First-principles data

Task: estimate the RPBE on r2SCAN geometries result for Ge diffusion via vacancies in CHf (space group Fm3̄m, No. 225) (substitutional on the Hf site, paired with V_Hf) (remark: not checked against measurements; activation energies built on it missed their lab check).
Answer: E_m (3D) 5.17 eV and maximum saddle-point energy of the dopant-moving jumps, with the lowest dopant–vacancy pair as zero 2.04 eV

Task: estimate the optB86b-vdW on r2SCAN geometries result for Li diffusion via vacancies in RhSi (space group Pnma, No. 62) (substitutional on the Si site, paired with a Si vacancy, b < a < c setting) (remark: not checked against measurements; activation energies built on it missed their lab check).
Answer: diffusion barrier along [010] 0.69 eV, upper bound on the migration barrier for three-dimensional diffusion 1.68 eV and maximum saddle-point energy of the dopant-moving jumps, with the lowest dopant–vacancy pair as zero 0.36 eV

Q: What does r²SCAN give for diffusion of the pair of substitutional B and a vacancy on Si sites along the (114)[1-10] symmetric tilt grain boundary in C11b WSi2 (remark: not checked against measurements)?
A: The diffusion barrier along [11̄0] is 1.24 eV, the diffusion barrier along [221̄] is 2.60 eV, the lowest activation energy for migration along the boundary minus that in the bulk is 0.54 eV and the migration barrier in the easiest direction minus the bulk's, plus the segregation energy is -2.43 eV.

Task: estimate the HSE06 result for K migration by the interstitial mechanism in CaF2 (space group Fm-3m) (path: the lowest for long-range travel, charge +1) (remark: not checked against measurements).
Answer: diffusion energy barrier 2.18 eV, migration volume ΔV_m = ∂E_m/∂P 9.2 Å^3, biaxial strain sensitivity of the activation energy for migration, (001) plane, tension positive, signed minimum over orientations -86 meV/%, maximum ∂E_m/∂ε_biax over orientations, (001) plane, tensile strain positive -63 meV/%, (∂E_m/∂ε)_min over orientations, uniaxial stress along [110], tension positive -81 meV/% and highest change in migration barrier per unit tensile strain over all orientations, uniaxial stress along [110] 48 meV/%

Q: What does RPBE on r2SCAN geometries give for K migration by the vacancy mechanism in NbC (space group Fm-3m) (on Nb's site, paired with a vacancy of Nb) (remark: not checked against measurements; the ideal crystal is unstable in this method; an upper bound; activation energies built on it missed their lab check)?
A: The E_m (3D) is 4.29 eV and the maximum saddle-point energy of the dopant-moving jumps, with the lowest dopant–vacancy pair as zero is 3.18 eV.

Task: estimate the RPBE on r2SCAN geometries result for interstitial Re diffusion in AlN₂Ti (space group I4₁/amd, No. 141) (ordered alloy) (remark: not checked against measurements).
Answer: E_m (3D) 1.65 eV and solution energy at the highest saddle point, relative to bulk Re 11.97 eV

Task: estimate the PBEsol result for P migration by the vacancy mechanism in theta-TaN (space group P-6m2) (path: the lowest for long-range travel within one plane, on N's site, paired with a vacancy of N) (remark: a doubtful electronic state; not checked against measurements).
Answer: diffusion energy barrier 4.53 eV

Q: What does PBEsol on r2SCAN geometries give for In migration by the interstitial mechanism in Nb4N3 (space group I4/mmm) (remark: not checked against measurements)?
A: The in-plane migration barrier, (001) plane is 3.04 eV, the upper bound on the migration barrier for three-dimensional diffusion is 4.03 eV and the solution energy at the highest saddle point, relative to bulk In is 10.39 eV.

Task: estimate the r²SCAN result for Sn migration by the interstitial mechanism in ZrC (space group Fm-3m) (remark: not checked against measurements).
Answer: E_m (3D) 3.50 eV, solution energy at the highest saddle point, relative to bulk Sn 12.11 eV, ΔE (true interstitial − most stable form, on a host atom's site) 1.85 eV and migration barrier for purely interstitial diffusion, without occupying a host lattice site 1.66 eV

Task: estimate the r²SCAN result for interstitial Sn diffusion in RuSi (space group Pm3̄m, No. 221) (remark: not checked against measurements).
Answer: E_m (3D) 3.18 eV and solution energy at the highest saddle point, relative to bulk Sn 11.68 eV

Q: What does RPBE+D4 give for diffusion of the interstitial O along the coincidence interface of Pnma NiSi(010) with two sheets of graphene (4:21 interface supercell, layers twisted by 12.6°, graphene lattice strained 2.4% and 1%) (remark: the same calculation in r2SCAN missed its lab check; an idealized interface)?
A: The diffusion barrier along [100] is 1.96 eV and the diffusion barrier along [001̄] is 1.96 eV.

Task: estimate the RPBE result for diffusion of the interstitial F along the (114)[1-10] symmetric tilt grain boundary in C11b MoSi2 (remark: not checked against measurements; some host atoms leave their sites in the lowest form).
Answer: diffusion barrier along [11̄0] 1.85 eV, diffusion barrier along [221̄] 1.85 eV, lowest activation energy for migration along the boundary minus that in the bulk 1.56 eV and migration barrier in the easiest direction minus the bulk's, plus the segregation energy -1.67 eV

Task: estimate the PBEsol result for diffusion of the pair of substitutional Cl and a vacancy on Ru sites in bulk RuAl (remark: the same calculation in r2SCAN missed its lab check).
Answer: energy barrier for migration 2.36 eV

Q: What does RPBE give for diffusion of the pair of substitutional S and a vacancy on Ir sites along the Σ3 (112)[1-10] symmetric tilt grain boundary in CsCl-type IrAl (remark: not checked against measurements; a lower path may exist)?
A: The diffusion barrier along [11̄0] is 3.50 eV.

Q: What does PBEsol give for diffusion of the interstitial H along the coincidence interface of Al-terminated θ-CuAl2(001) with TiN(001) (coincidence-site match of 1:4 surface cells, θ = 0°, TiN strain 0.3%, 0.3%) (remark: the same calculation in r2SCAN missed its lab check; an idealized interface)?
A: The diffusion barrier along [010] is 1.10 eV, the diffusion barrier along [1̄00] is 1.10 eV, the lowest activation energy for migration along the boundary minus that in the bulk is 1.10 eV and the migration barrier in the easiest direction minus the bulk's, plus the segregation energy is 0.62 eV.

Q: What does PBEsol on r2SCAN geometries give for Zr diffusion via vacancies in B₂Hf (space group P6/mmm, No. 191) (substitutional on the Hf site, paired with V_Hf) (remark: not checked against measurements; activation energies built on it missed their lab check)?
A: The in-plane migration barrier, (001) plane is 6.73 eV, the upper bound on the migration barrier for three-dimensional diffusion is 9.27 eV and the maximum saddle-point energy of the dopant-moving jumps, with the lowest dopant–vacancy pair as zero is 6.67 eV.

Task: estimate the PBEsol result for interstitial Ni diffusion in hafnon (HfO₄Si) (path: the lowest for long-range travel along one line, charge 0) (remark: not checked against measurements).
Answer: diffusion energy barrier 0.22 eV, migration volume ΔV_m = ∂E_m/∂P 0.0 Å^3, dE_m/dε for in-plane biaxial strain, (001) plane (ε > 0 in tension) -20 meV/%, (∂E_m/∂ε)_min over orientations, uniaxial stress along [100], tension positive -10 meV/% and highest change in migration barrier per unit tensile strain over all orientations, uniaxial stress along [100] -9 meV/%

Q: What does HSE06 give for interstitial S diffusion in periclase (MgO) (path: the lowest for long-range travel within one plane, charge +2) (remark: not checked against measurements)?
A: The diffusion energy barrier is 0.62 eV.

Q: What does RPBE give for diffusion of the interstitial H along the (131) twin boundary in C54 TiSi2 (with a the shortest axis and c the longest) (remark: not checked against measurements)?
A: The diffusion barrier along [101̄] is 0.72 eV, the migration energy barrier for the in-plane direction perpendicular to [101̄] is 0.77 eV, the lowest activation energy for migration along the boundary minus that in the bulk is 0.34 eV and the migration barrier in the easiest direction minus the bulk's, plus the segregation energy is 0.07 eV.

Q: What does optB86b-vdW on r2SCAN geometries give for interstitial vanadium diffusion in B₂Nb (space group P6/mmm, No. 191) (remark: not checked against measurements)?
A: The in-plane migration barrier, (001) plane is 1.23 eV, the E_m (3D) is 1.97 eV, the solution energy at the highest saddle point, relative to bulk V is 9.06 eV, the ΔE (true interstitial − most stable form, on a host atom's site) is 0.90 eV and the migration barrier for purely interstitial diffusion, without occupying a host lattice site is 0.33 eV.

Task: estimate the HSE06 result for Pt migration by the interstitial mechanism in ZrSiO4 (space group I41/amd) (path: the lowest for long-range travel along one line, charge 0) (remark: not checked against measurements).
Answer: diffusion energy barrier 0.72 eV

Task: estimate the optB86b-vdW on r2SCAN geometries result for Pd diffusion via vacancies in AlCTa₂ (space group P6₃/mmc, No. 194) (substitutional on the Al site, paired with V_Al) (remark: not checked against measurements; activation energies built on it missed their lab check).
Answer: in-plane migration barrier, (001) plane 0.67 eV and maximum saddle-point energy of the dopant-moving jumps, with the lowest dopant–vacancy pair as zero 0.67 eV

Q: What does optB86b-vdW on r2SCAN geometries give for Ta diffusion via vacancies in AlOs (space group Pm3̄m, No. 221) (Ta substituting for Os together with an Os vacancy as the initial state, whose lowest-energy solute-vacancy complex places Ta on an Al site) (remark: not checked against measurements; an upper bound; activation energies built on it missed their lab check)?
A: The E_m (3D) is 3.44 eV and the maximum saddle-point energy of the dopant-moving jumps, with the lowest dopant–vacancy pair as zero is 2.27 eV.

Task: estimate the r²SCAN result for diffusion of the O self-interstitial along the (110) twin boundary in monoclinic ZrO2 (charge 0) (remark: this method missed its lab check).
Answer: diffusion barrier along [001] 1.28 eV, migration energy barrier for the in-plane direction perpendicular to [001] 1.50 eV, lowest activation energy for migration along the boundary minus that in the bulk 0.33 eV and migration barrier in the easiest direction minus the bulk's, plus the segregation energy -0.01 eV

Q: What does r²SCAN give for diffusion of the pair of substitutional Mg and a vacancy on Al sites along the Σ5 (310)[001] symmetric tilt grain boundary in θ-CuAl2 (remark: not checked against measurements)?
A: The diffusion barrier along [001] is 1.33 eV, the diffusion barrier along [13̄0] is 2.12 eV, the lowest activation energy for migration along the boundary minus that in the bulk is 0.30 eV and the migration barrier in the easiest direction minus the bulk's, plus the segregation energy is -0.41 eV.

Task: estimate the PBEsol on r2SCAN geometries result for K diffusion via vacancies in NTi₂ (space group P4₂/mnm, No. 136) (substitutional on the Ti site, paired with V_Ti) (remark: not checked against measurements; activation energies built on it missed their lab check).
Answer: diffusion barrier along [001] 3.16 eV, upper bound on the migration barrier for three-dimensional diffusion 3.59 eV and maximum saddle-point energy of the dopant-moving jumps, with the lowest dopant–vacancy pair as zero 3.16 eV

Q: What does RPBE on r2SCAN geometries give for Nb migration by the interstitial mechanism in NiSi (space group Pnma) (axes b < a < c) (remark: not checked against measurements; the whole cell distorts, so it may depend on the cell's size)?
A: The diffusion barrier along [010] is 2.34 eV, the in-plane migration barrier, (001) plane is 2.57 eV, the E_m (3D) is 2.74 eV, the solution energy at the highest saddle point, relative to bulk Nb is 4.51 eV and the migration barrier for purely interstitial diffusion, without occupying a host lattice site is 1.32 eV.

Task: estimate the optB86b-vdW on r2SCAN geometries result for Ga diffusion via vacancies in Si₂Zr (space group Cmcm, No. 63) (Si-site substitution with a V_Si partner, c < a < b setting) (remark: not checked against measurements; activation energies built on it missed their lab check).
Answer: in-plane migration barrier, (010) plane 1.11 eV, upper bound on the migration barrier for three-dimensional diffusion 1.79 eV and maximum saddle-point energy of the dopant-moving jumps, with the lowest dopant–vacancy pair as zero 0.79 eV

Task: estimate the RPBE on r2SCAN geometries result for Hf diffusion via vacancies in Pd₂Si (space group P6̄2m, No. 189) (substitutional on the Pd site, paired with V_Pd) (remark: not checked against measurements; activation energies built on it missed their lab check).
Answer: in-plane migration barrier, (001) plane 1.24 eV, upper bound on the migration barrier for three-dimensional diffusion 1.75 eV and maximum saddle-point energy of the dopant-moving jumps, with the lowest dopant–vacancy pair as zero 1.24 eV

Task: estimate the HSE06 result for interstitial C diffusion in zincblende AlAs (space group F4̄3m, No. 216) (path: the lowest for long-range travel, charge -2) (remark: not checked against measurements).
Answer: diffusion energy barrier 0.99 eV

Task: estimate the PBEsol result for vacancy-assisted diffusion of substitutional S on Si sites in 3C-CSi (space group F4̄3m, No. 216) (path: the lowest for long-range travel, charge 0) (remark: not checked against measurements).
Answer: diffusion energy barrier 4.49 eV, migration volume ΔV_m = ∂E_m/∂P 1.4 Å^3, biaxial strain sensitivity of the activation energy for migration, (001) plane, tension positive, signed minimum over orientations -132 meV/%, maximum ∂E_m/∂ε_biax over orientations, (001) plane, tensile strain positive 192 meV/%, (∂E_m/∂ε)_min over orientations, uniaxial stress along [110], tension positive -81 meV/% and highest change in migration barrier per unit tensile strain over all orientations, uniaxial stress along [110] 154 meV/%

Task: estimate the PBEsol result for a Ru self-interstitial (Ruᵢ) in Ru₂Si (space group Pnma, No. 62) (remark: the same calculation in r2SCAN missed its lab check on diffusion in compounds; its lowest form is Ru on Si's site plus Si interstitial; the path runs obliquely to this direction).
Answer: migration energy along the c axis 1.19 eV, defect formation energy plus migration barrier along the c axis, stoichiometric crystal at 300 °C 4.82 eV and migration energy along c, referenced to the lowest-energy metastable state on the migration path 0.28 eV